First-principles data

According to GGA-PBEsol, Vac_Sr[0] (14-fold site) in Al4In3Sr11 (space group Fm-3m, cubic) (36-atom cell, from the pure elements) has a formation energy E_f of 1.12 eV.
According to r2SCAN+rVV10, a neutral Na-on-Ni antisite in Na2NiO2 (space group Immm) (35-atom cell, from the pure elements) (remark: doubtful: it includes the strain energy of another functional's geometry) has a formation energy E_f of 0.78 eV.
According to GGA-PBEsol, Vac_Li[0] in LiPd2Mn (space group Fm-3m, cubic) (32-atom cell, from the pure elements) has a formation energy E_f of 1.78 eV.
At the GGA-PBE level, Vac_In[0] in GaIn2As3 (space group I-4m2, tetragonal) (30-atom cell, from the pure elements) (remark: doubtful: it includes the strain energy of another functional's geometry) shows a formation energy E_f of 2.37 eV.
According to PBEsol+D3(BJ), a neutral Al vacancy in In2AlP3 (space group P3m1) (24-atom cell, from the pure elements) (remark: doubtful: it includes the strain energy of another functional's geometry) has a formation energy E_f of 4.72 eV.
According to r²SCAN, Pt_i[0] in Pt2S3Te (space group P3m1, trigonal) (24-atom cell, from the pure elements) (remark: doubtful: it includes the strain energy of another functional's geometry) has a formation energy E_f of 2.65 eV.
At the PET-OMat-S (machine-learned potential) level, Va_Ta[0] in MnV3Ta2 (space group R-3m, rhombohedral) (24-atom cell, from the pure elements) shows a formation energy E_f of 4.78 eV.
At the r²SCAN level, Vac_Re[0] in cesium hexachlororhenate (Cs2ReCl6) (space group Fm-3m, cubic) (36-atom cell, from the pure elements) shows a formation energy E_f of 8.23 eV.
At the GGA-PBEsol level, a neutral S vacancy in LiYS2 (space group R-3m) (28-atom cell, from the pure elements) shows a formation energy E_f of 4.59 eV.
According to BLYP, Ge_i[0] in TiMg2GeO6 (space group R3, rhombohedral) (40-atom cell, from the pure elements) (remark: doubtful: it includes the strain energy of another functional's geometry) has a formation energy E_f of 6.82 eV.
According to GGA-PBE, Sn_Ge[0] (next to 1 Si and 3 Sn) in SnSi2Ge3 (space group P3m1, trigonal) (24-atom cell, from the pure elements) (remark: doubtful: it includes the strain energy of another functional's geometry) has a formation energy E_f of 0.87 eV.
According to revTPSS, Zr_i[0] in TiZrS4 (space group P-3m1, trigonal) (under +1% of biaxial strain in the (0001) plane, 24-atom cell, from the pure elements) (remark: doubtful: it includes the strain energy of another functional's geometry) has a formation energy E_f of -2.66 eV.